Simulation summary

Crystal & Space group & System & Method & Remark & Result \\
\hline
gallium sulfide (GaS) & R-3m, no. 166 & sheet, 2-layer-thick film & HSE06@PBE & - & electron affinity 3.48 eV \\
Mn8Ru4Si3Ge & P-43m & - & GGA-PBEsol & doubtful: the average over energy may be far from the value at the Fermi level itself, and can even change the other way & spin polarization around the Fermi energy 71.50 % \\
ZrSSe & C2/m, no. 12 & neutral zirconium interstitial, 36-site supercell, all Δμ = 0 relative to the elemental phases & DFT-LDA & doubtful: it includes the strain energy of another functional's geometry & defect formation energy -2.39 eV \\
Se2S & C2 & - & PBE+D3(BJ) & - & average volume per atom 23.5 Å³/atom \\
ruthenium lead silicide (Ru4Pb3Si) & R3, no. 146 & - & HSE06 hybrid DFT & - & calculated gap between the highest occupied and lowest unoccupied levels 0.200 eV \\
BiSb3SeTe5 & Cm, no. 8 & sheet, 2-layer-thick film & PBE+D3(BJ) & - & mean nearest-neighbour distance 3.004 angstrom; thickness between the outermost atoms 17.40 angstrom; mean interlayer distance 10.00 angstrom \\
manganese sulfide (MnS) & Fm-3m, no. 225 & - & GGA-PBE & - & net magnetization 1.89 μ_B/atom \\
ordered Sn0.5Si0.5O2 & Cmmm, no. 65 & (010)-oriented surface, 9.7 Å thick & GGA-PBE & doubtful: it includes the strain energy of another functional's geometry & surface formation energy 1.22 J/m2 \\
Co2CuAl intermetallic & C2/c, no. 15 & - & optB86b-vdW & - & calculated E_gap 0.00 eV \\
ordered Mg0.75Cd0.25O & Pm-3m, no. 221 & - & PBE+D3(BJ) & - & Debye temperature (elastic) 664.3 K \\
ordered ZrGe0.5Si0.5O4 & I-4, no. 82 & substitutional tantalum impurity at the zirconium site (site 1 of 2), site fraction 1/8 & GGA-PBEsol & - & net spin magnetic moment per cell 0.998 μB; maximum local spin moment 0.605 μB \\
BiSbTe3 & R3m, no. 160 & sheet, 2-layer-thick film & HSE06@PBE & doubtful & electron affinity 4.20 eV \\